Computed values

Au2 Ca1 Ga2 Sr1 (No. 164), uniaxial [1-100] strain of +1.5%, laterally clamped by AM05 -> average DOS within approximately ±0.2 eV of the Fermi level 0.553 states/eV per atom
TaRhFe (P63/mmc) by DFT (r2SCAN) -> average DOS within approximately ±0.2 eV of the Fermi level 0.567 states/eV per atom
S4 Sn1 V1 (No. 160), using the SnMoS4 cell parameters by rVV10 -> average DOS within approximately ±0.2 eV of the Fermi level 0.329 states/eV per atom, spin polarization near the Fermi level -18.37 %, highest spin moment of any atom 1.018 μB
Ga1 O1 Ti2 (No. 160) by DFT (PBEsol) -> average DOS within approximately ±0.2 eV of the Fermi level 0.642 states/eV per atom, Fermi-surface average of vF 2.147 10⁵ m/s, Hill-averaged shear modulus GH 77.00 GPa, Young's modulus (Voigt–Reuss–Hill average) 200.4 GPa, second-order elastic constant C11 272.4 GPa, second-order elastic constant C12 82.33 GPa
Fe6 Pb1 Si1 (No. 123) by DFT (r2SCAN) (remark: doubtful: it relaxed to a cell whose proportions differ from the given one's by over 8%) -> average DOS within approximately ±0.2 eV of the Fermi level 0.512 states/eV per atom, spin polarization near the Fermi level -37.64 %, Hill-averaged shear modulus GH 35.38 GPa, Young's modulus (Voigt–Reuss–Hill average) 98.21 GPa, second-order elastic constant C11 174.3 GPa, second-order elastic constant C12 164.9 GPa
Zn1 Zr2 (No. 139) by WC -> average DOS within approximately ±0.2 eV of the Fermi level 1.090 states/eV per atom, Fermi-surface average of vF 3.283 10⁵ m/s
ZrTiNi2Ge4 (P4mm), at 20 GPa by LDA (VWN) -> average DOS within approximately ±0.2 eV of the Fermi level 0.638 states/eV per atom
Ga1 Si1 Zr6 (No. 187) by DFT (PBEsol) -> average DOS within approximately ±0.2 eV of the Fermi level 0.637 states/eV per atom
B2 MnPd (Pm-3m) by TM (remark: not the ground state) -> average DOS within approximately ±0.2 eV of the Fermi level 0.544 states/eV per atom, spin polarization near the Fermi level -51.00 %, highest spin moment of any atom 3.948 μB [lab value: MnPd (P4/mmm): ordered moment 4.4 μB (for Mn, neutron diffraction)]
Cd1 Cu2 Ge1 Se1 Te3 (No. 8), under biaxial strain of -0.75% in the (001) plane by SG4 -> average DOS within approximately ±0.2 eV of the Fermi level 0.049 states/eV per atom, E_strain 0.601 meV per atom, mean biaxial stress (tension positive) -0.448 GPa
Ag3 Rh1 Zn4 (No. 123) by DFT (PBEsol) -> average DOS within approximately ±0.2 eV of the Fermi level 0.264 states/eV per atom
Cu1 Pd2 (No. 139), using the Au2Cu cell parameters by DFT (r2SCAN) -> average DOS within approximately ±0.2 eV of the Fermi level 1.379 states/eV per atom, Fermi-surface average of vF 2.711 10⁵ m/s, intraband plasma frequency ωp (isotropic average) 5.511 eV, unscreened plasma energy in the basal plane 5.640 eV, Drude ħω_p (c-axis component) 5.243 eV, directionally averaged resistivity–mean free path product 8.399 10⁻¹⁶ Ω m²
Se1 Si2 Te1 Ti2 (No. 99) by r²SCAN-L (remark: doubtful: it relaxed to a cell whose proportions differ from the given one's by over 8%) -> average DOS within approximately ±0.2 eV of the Fermi level 0.288 states/eV per atom
TiCoGe (P-62m), +3.6% biaxial strain in the (0001) plane by hybrid DFT (HSE06) -> average DOS within approximately ±0.2 eV of the Fermi level 0.275 states/eV per atom, spin polarization near the Fermi level 61.79 %, highest spin moment of any atom 1.633 μB, mean biaxial stress (tension positive) -5.119 GPa
As1 Ge1 V1 (No. 107), using the NbGeAs cell parameters by DFT (r2SCAN) -> average DOS within approximately ±0.2 eV of the Fermi level 0.604 states/eV per atom, Fermi-surface average of vF 3.054 10⁵ m/s
Nb1 S1 Se3 Ta1 (No. 156) by v2-sregTM -> average DOS within approximately ±0.2 eV of the Fermi level 0.869 states/eV per atom
B2 La1 Rh1 Ru2 (No. 65) by revTPSS -> average DOS within approximately ±0.2 eV of the Fermi level 0.494 states/eV per atom
β-Sn (No. 141), +1.5% axial strain in the [100] direction by WC -> average DOS within approximately ±0.2 eV of the Fermi level 0.487 states/eV per atom, Fermi-surface average of vF 12.47 10⁵ m/s
Cu1 V2 (No. 69) by DFT (LDA) -> average DOS within approximately ±0.2 eV of the Fermi level 0.811 states/eV per atom, Fermi-surface average of vF 3.371 10⁵ m/s
Nb4 Si4 Ta1 Ti1 (No. 83), +1% biaxial strain in (001), no Poisson relaxation by HSE03 -> average DOS within approximately ±0.2 eV of the Fermi level 0.445 states/eV per atom, E_strain 4.904 meV per atom, mean biaxial stress (tension positive) 4.852 GPa
As1 Cs4 Hg2 P1 (No. 187) by DFT (LDA) -> average DOS within approximately ±0.2 eV of the Fermi level 0.701 states/eV per atom
La2AgSi (Fm-3m) by DFT (PBEsol) -> average DOS within approximately ±0.2 eV of the Fermi level 0.935 states/eV per atom, Fermi-surface average of vF 2.441 10⁵ m/s, Hill-averaged shear modulus GH 20.10 GPa, Young's modulus (Voigt–Reuss–Hill average) 54.64 GPa, second-order elastic constant C11 81.43 GPa, second-order elastic constant C12 56.34 GPa
Al1 In2 P3 (No. 164) by DFT (PBEsol) -> average DOS within approximately ±0.2 eV of the Fermi level 0.476 states/eV per atom, intraband plasma frequency ωp (isotropic average) 5.497 eV, unscreened plasma energy in the basal plane 5.394 eV, Drude ħω_p (c-axis component) 5.696 eV, directionally averaged resistivity–mean free path product 11.70 10⁻¹⁶ Ω m², in-plane ρ0 × λ (⊥ c) 12.16 10⁻¹⁶ Ω m²
Ir2B3 (P63/mmc) by DFT (r2SCAN) -> average DOS within approximately ±0.2 eV of the Fermi level 0.214 states/eV per atom, Hill-averaged shear modulus GH 119.4 GPa, Young's modulus (Voigt–Reuss–Hill average) 316.6 GPa, second-order elastic constant C11 383.9 GPa, second-order elastic constant C12 224.0 GPa, second-order elastic constant C13 201.7 GPa